Calculated properties

r²SCAN predicts that NiRuAl3 [Cmcm] has a formation enthalpy of -0.59 eV per atom.
r²SCAN gives MgSbTe2I [C2/m] a calculated minimum vertical band gap of 1.550 eV.
PET-OMat-S (machine-learned potential) predicts that PbSi7C2 [Cm] has a V/N of 17.6 Å³/atom.
GGA-PBEsol predicts that Cr8Sn [I4/mmm] (on the lattice of Fe8Sn) has an avg. NN distance r_NN of 2.393 Å and an avg. NN distance at the Cr site (12 neighbors) of 2.575 Å.
r²SCAN gives LiNaSO4 [I-4] a CBM effective mass of 0.59 m0.
DFT-LDA predicts that LaGeTaO6 [P42nm] has a calculated band-gap energy of 2.56 eV.
HSE predicts that BaAuF5 [P-1] (remark: doubtful: it includes the strain energy of another functional's geometry) has a formation enthalpy of -2.36 eV per atom.
HSE predicts that Ge3Se4 [Pbam] has a calculated band-gap energy of 0.00 eV.